clean Ru(0001), RuO4 adsorbed on a full inhibitor layer of thiophene (bound by thiophene → C4H4S*; 2.5 per nm²), less one molecule per cell,, 1.57 nm² supercell | r2SCAN+rVV10 (remark: not checked against measurements) | molecular adsorption energy, E(surface + molecule) − E(surface) − E(molecule): -3.97 eV
clean W(110), Mo(CO)6 adsorbed on a full inhibitor layer of methanethiol (bound by MeSH → CH3S* + ½ H2; 8.1 per nm²), 1.48 nm² supercell | optB88-vdW//r2SCAN+rVV10 (remark: not checked against measurements) | molecular adsorption energy, E(surface + molecule) − E(surface) − E(molecule): -0.52 eV
a-SiO<sub>2</sub> surface terminated by OH (4.1 nm⁻²), with Ru(PhEt)(Et-chd) anchored through Ru to the O of a surface O-H group whose H has moved to the Et-chd ligand, H2 adsorbed, 1.45 nm² supercell | optB88-vdW//r2SCAN+rVV10 (remark: not checked against measurements; one patch of a glass that a learned potential made; the precursor's own reaction is doubtful; the slab has a lower form) | molecular adsorption energy, E(surface + molecule) − E(surface) − E(molecule): -0.11 eV
amorphous Si<sub>3</sub>N<sub>4</sub> with 4.3 NH<sub>2</sub> and 4.3 NH per 100 Å² of surface, hydridodimethylaluminium adsorbed, 1.16 nm² supercell | rev-vdW-DF2//r2SCAN+rVV10 (remark: not checked against measurements; one patch of a glass that a learned potential made; the slab has a lower form) | molecular adsorption energy, E(surface + molecule) − E(surface) − E(molecule): -1.70 eV
TiN (100), bare, bis(ethylcyclopentadienyl)ruthenium adsorbed on a full inhibitor layer of aniline (bound by aniline → C6H6N* + ½ H2; 4.5 per nm²), 1.78 nm² supercell | rev-vdW-DF2//r2SCAN+rVV10 (remark: not checked against measurements) | molecular adsorption energy, E(surface + molecule) − E(surface) − E(molecule): -0.50 eV
amorphous HfO<sub>2</sub> surface with an OH density of 6.7 nm⁻², tetrakis(tert-butoxo)hafnium adsorbed on a full inhibitor layer of trimethoxy(propyl)silane (bound by Si(nPr)(OMe)3 + H* → SiC5H13O2* + CH4O; 2.5 per nm²), less one molecule per cell,, 1.19 nm² supercell | rev-vdW-DF2//r2SCAN+rVV10 (remark: not checked against measurements; crowded by its periodic images; one patch of a glass that a learned potential made) | molecular adsorption energy, E(surface + molecule) − E(surface) − E(molecule): -1.02 eV
amorphous Al<sub>2</sub>O<sub>3</sub> surface with an OH density of 7.2 nm⁻², B2H6 adsorbed, 1.11 nm² supercell | HSE06-D3(BJ)//r2SCAN+rVV10 (remark: not checked against measurements; includes a surface proton's move; one patch of a glass that a learned potential made; the slab has a lower form) | molecular adsorption energy, E(surface + molecule) − E(surface) − E(molecule): -0.57 eV
clean Cu(111), bis(ethylcyclopentadienyl)ruthenium adsorbed on a full inhibitor layer of pivalic acid (bound by tBuCOOH → C5H9O2* + ½ H2; 3.4 per nm²), 1.48 nm² supercell | optB88-vdW//r2SCAN+rVV10 (remark: not checked against measurements) | molecular adsorption energy, E(surface + molecule) − E(surface) − E(molecule): -0.72 eV